According to ωB97X-D3(BJ), the reactant complex of the gas-phase reaction MoOF4 + Si(OH)3(Si(OH)3) → MoO(Si(OH)3)F3 + SiF(OH)3 (singlet; second reactant: a molecular model of an oxygen vacancy, which is an Si-Si bond; surface modeled: silica) has a Si-F bond distance (bond that forms during the reaction) of 3.30 Å and a Si–F Mayer BO (bond made in the reaction) of 0.00. At the B3LYP-D4/C-PCM level, the second intermediate in the aqueous cleavage of the Si-F bond of Si(OSiH3)3-F (a cluster model of fluorinated SiO2) by water (3 further explicit waters, in pure water, associative path; at this point: adduct) shows a Si–F distance to the leaving group of 1.688 Å. According to B3LYP-D4/C-PCM, the second transition state in the aqueous cleavage of the Si-F bond of Si(OH)F2-F by acid hydrolysis with H3O⁺ (3 further explicit waters, etchant at 1 mol/L, associative path; at this point: H transfer) has a Si–F distance to the leaving group of 1.627 Å and a modulus of the imaginary frequency ω_i of 524 cm^-1. At the ωB97X-D3(BJ) level, the gas-phase ligand exchange SiF4 + Al(C2H5)3 → SiF3CH2CH3 + Al(C2H5)2F shows a distance between the Si and F atoms of the reacting bond in the first reactant of 1.57 Å, a Si-F Mayer BO (reacting bond, reactant 1) of 1.20, a q(Si) (Hirshfeld, reactant 1) of 0.69 e, an Al–C interatomic distance for the bond undergoing reaction in the second reactant of 1.96 Å, a Mayer bond order of the reacting Al-C bond in the second reactant of 1.03 and a q_Hirshfeld(Al) in reactant 2 of 0.57 e. According to ωB97X-D3(BJ), the complex of MoH(O)2F with SiH3SiH2F formed when MoO2F2 and Si2H6 exchange ligands in the gas phase (spin singlet) has a Si-F bond distance (bond that forms during the reaction) of 1.65 Å and a Si–F Mayer BO (bond made in the reaction) of 0.87. At the B3LYP-D4/C-PCM level, SiH3-F (solvent: water) (starting species, no attack yet on the dash-marked bond) shows a Si–F distance to the leaving group of 1.632 Å. At the ωB97X-D3(BJ) level, the association complex formed by GaF3 and SiH2Cl2 in the gas phase before they exchange ligands to yield GaClF2 and SiH2ClF (spin singlet) shows a Si-F bond distance (bond that forms during the reaction) of 2.64 Å and a Si–F Mayer BO (bond made in the reaction) of 0.10. At the ωB97X-D3(BJ) level, gaseous SiF(OMe) (name: fluoro(methoxo)silicon) shows a Si–F separation of 1.627 Å, a Si–O separation of 1.629 Å and a fluorine–silicon–oxygen angle of 102 deg. According to B3LYP-D4/C-PCM, the second transition state in the aqueous cleavage of the Si-F bond of Si(SiH3)3-F (a cluster model of silicon after a halogen's etch) by HO2⁻ (keeping its O-O bond) (3 further explicit waters, etchant at 1 mol/L, associative path; at this point: Si-F breaks) has a Si–F distance to the leaving group of 2.192 Å and a modulus of the imaginary frequency ω_i of 115 cm^-1. At the ωB97X-D3(BJ) level, the transition state of the gas-phase ligand exchange TiF4 + SiH3N(CH3)2 → Ti(N(CH3)2)F3 + SiH3F (singlet pathway) shows a d(Si–F) of the forming bond of 1.77 Å and a Mayer bond order of the incipient Si···F bond of 0.65. According to B3LYP-D4/C-PCM, the second transition state in the aqueous cleavage of the Si-F bond of SiH2(SiH3)-F (a cluster model of silicon after a halogen's etch) by water (3 further explicit waters, in pure water, associative path; at this point: 2 H transfers) has a Si–F distance to the leaving group of 1.862 Å and a modulus of the imaginary frequency ω_i of 428 cm^-1. According to B3LYP-D4/C-PCM, the second intermediate in the aqueous cleavage of the Si-F bond of Si(OSiH3)3-F (a cluster model of fluorinated SiO2) by water (helped by NH3) (3 further explicit waters, etchant at 1 mol/L, associative path; at this point: adduct) has a Si–F distance to the leaving group of 1.792 Å. At the PBE0-D3(BJ) level, gaseous SiF(OH)3 shows a central-atom-to-ligand Si-F distance of 1.584 Å, a central-atom-to-ligand Si-O distance of 1.627 Å, an intrinsic atomic orbital charge on the central Si of 1.92 e and an atoms-in-molecules (AIM) charge of the central Si atom of 3.29 e. At the ωB97X-D3(BJ) level, gaseous SiFClI2⁺ (doublet, cation of: chlorofluorodiiodosilane) shows a Si–F separation of 1.561 Å, a Si–Cl separation of 1.969 Å, a r(Si-I) (center to ligand) of 2.418 Å, a chlorine–silicon–fluorine angle of 114 deg, a chlorine–silicon–iodine angle of 116 deg and a fluorine–silicon–iodine angle of 112 deg. According to ωB97X-D3(BJ), the product complex of the gas-phase ligand exchange RuF5 + Si2H6 → RuHF4 + SiH3SiH2F (quartet) has a Si-F bond distance (bond that forms during the reaction) of 1.64 Å and a Si–F Mayer BO (bond made in the reaction) of 0.93. At the ωB97X-D3(BJ) level, gaseous SiFBrI2⁺ (doublet, cation of: bromofluorodiiodosilane) shows a Si–F separation of 1.564 Å, a Si–Br separation of 2.123 Å, a r(Si-I) (center to ligand) of 2.423 Å, a bromine–silicon–fluorine angle of 114 deg, a bromine–silicon–iodine angle of 117 deg and a fluorine–silicon–iodine angle of 111 deg. According to ωB97X-D3(BJ), gaseous SiF3(NCO)⁻ (doublet, anion of: trifluoro(isocyanato)silane) has a r(Si-F) (center to ligand) of 1.608 Å, a Si–N separation of 1.645 Å, a F-Si-F bond angle of 103 deg, a smallest ∠(F–Si–N) of 111 deg and a max. bond angle F-Si-N of 118 deg. At the ωB97X-D3(BJ) level, the transition state of the gas-phase reaction MoOCl4 + SiF(OSiH3)3 → Mo(OSi(OSiH3)3)Cl4F (singlet path; second reactant: a molecular model of a fluoride; surface modeled: silica) shows a bond-breaking Si···F distance of 1.86 Å, a breaking-bond Si-F MBO of 0.55, a d(Mo–F) of the forming bond of 2.15 Å, a Mayer bond order of the incipient Mo···F bond of 0.32, a d(Si–O) of the forming bond of 1.90 Å and a Mayer bond order of the incipient Si···O bond of 0.57. At the ωB97X-D3(BJ) level, the AlF3 + SiH2I2 → AlF2I + SiH2FI TS (ligand exchange, gas phase) (singlet pathway) shows a d(Si–F) of the forming bond of 1.85 Å and a Mayer bond order of the incipient Si···F bond of 0.55. At the ωB97X-D3(BJ) level, gaseous SiF3(NiPr2) (name: (diisopropylamino)trifluorosilane) shows a r(Si-F) (center to ligand) of 1.586 Å, a Si–N separation of 1.673 Å, a smallest F–Si–F bond angle of 105 deg, a largest F–Si–F bond angle of 108 deg, a smallest ∠(F–Si–N) of 111 deg and a max. bond angle F-Si-N of 115 deg. At the B3LYP-D4/C-PCM level, the intermediate in the aqueous cleavage of the Si-F bond of Si(SiH3)3-F (a cluster model of silicon after a halogen's etch) by water (helped by NH3) (3 further explicit waters, etchant at 1 mol/L, associative path; at this point: adduct) shows a Si–F distance to the leaving group of 2.093 Å, an interatomic distance between Si and O in the new bond of 1.780 Å and an angle between the newly formed bond and the leaving-group bond of 176 deg. According to ωB97X-D3(BJ), the association complex formed by GaF3 and Si2H6 in the gas phase before they exchange ligands to yield GaHF2 and SiH3SiH2F (spin singlet) has a Si-F bond distance (bond that forms during the reaction) of 3.13 Å and a Si–F Mayer BO (bond made in the reaction) of 0.03. According to ωB97X-D3(BJ), the transition state of the gas-phase ligand exchange WF6 + SiH2Cl2 → WHF5 + SiHCl2F (singlet path) has a d(Si–F) of the forming bond of 1.83 Å and a Mayer bond order of the incipient Si···F bond of 0.58. According to ωB97X-D3(BJ), the gas-phase reaction Si(OCH3)3(CH2CH2CH3) + SiF(OSiH3)3 → SiF(OCH3)2(CH2CH2CH3) + Si(OCH3)(OSiH3)3 (second reactant: a molecular model of a fluoride; surface modeled: silica) has a length of the newly formed Si–F bond in the first product of 1.61 Å, a Mayer bond order of the new Si-F bond in the first product of 1.10, a partial atomic charge (Hirshfeld) on Si in product 1 of 0.52 e, a d(Si–O) of the new bond in the second product of 1.62 Å, a Mayer bond order of the new Si-O bond in the second product of 1.24 and a q_Hirshfeld(Si) at the reaction site in the second product of 0.60 e. According to PBE0-D3(BJ), gaseous SiF3(OCH2CF3) has a central-atom-to-ligand Si-F distance of 1.565 Å, a central-atom-to-ligand Si-O distance of 1.606 Å, an intrinsic atomic orbital charge on the central Si of 2.08 e and an atoms-in-molecules (AIM) charge of the central Si atom of 3.33 e. At the PBE0-D3(BJ) level, gaseous SiF3(O2CH) shows a central-atom-to-ligand Si-F distance of 1.562 Å, a smallest Si-O interatomic distance, central atom to ligand of 1.642 Å, an upper end of the range of central Si to ligand O distances of 2.913 Å, an intrinsic atomic orbital charge on the central Si of 2.09 e and an atoms-in-molecules (AIM) charge of the central Si atom of 3.33 e. At the B3LYP-D4/C-PCM level, the first transition state in the aqueous cleavage of the Si-F bond of Si(SiH3)3-F (a cluster model of silicon after a halogen's etch) by water (helped by NH3) (3 further explicit waters, etchant at 1 mol/L, associative path; at this point: Si-O forms and H transfer) shows a Si–F distance to the leaving group of 1.749 Å, a modulus of the imaginary frequency ω_i of 842 cm^-1, an incipient Si–O bond length of 2.106 Å and an entering group–reaction centre–leaving group angle of 179 deg. At the ωB97X-D3(BJ) level, gaseous SiFCl2 (name: dichlorofluorosilyl radical) shows a Si–F separation of 1.594 Å, a r(Si-Cl) (center to ligand) of 2.037 Å, a Cl-Si-Cl bond angle of 110 deg and a chlorine–silicon–fluorine angle of 108 deg. At the ωB97X-D3(BJ) level, the gas-phase reaction Si(CH3)3(OCH3) + SiF(OSiH3)3 → SiF(CH3)3 + Si(OCH3)(OSiH3)3 (second reactant: a molecular model of a fluoride; surface modeled: silica) shows a length of the newly formed Si–F bond in the first product of 1.62 Å, a Mayer bond order of the new Si-F bond in the first product of 1.07, a partial atomic charge (Hirshfeld) on Si in product 1 of 0.45 e, a d(Si–O) of the new bond in the second product of 1.62 Å, a Mayer bond order of the new Si-O bond in the second product of 1.24 and a q_Hirshfeld(Si) at the reaction site in the second product of 0.60 e. According to ωB97X-D3(BJ), the reactant complex of the gas-phase ligand exchange RuF5 + SiH2Cl2 → RuClF4 + SiH2ClF (quartet) has a Si-F bond distance (bond that forms during the reaction) of 2.69 Å and a Si–F Mayer BO (bond made in the reaction) of 0.07. According to ωB97X-D3(BJ), gaseous SiF(OH)2⁺ (singlet, cation of: fluorodihydroxosilicon) has a Si–F separation of 1.537 Å, a r(Si-O) (center to ligand) of 1.558 Å, a smallest ∠(F–Si–O) of 116 deg, a max. bond angle F-Si-O of 122 deg and an O-Si-O bond angle of 123 deg. According to ωB97X-D3(BJ), the entrance-channel complex of the gas-phase InF3 + Si2H6 → In(SiH3)F2 + SiH3F silylation (spin singlet) has a Si-F bond distance (bond that forms during the reaction) of 2.93 Å and a Si–F Mayer BO (bond made in the reaction) of 0.04.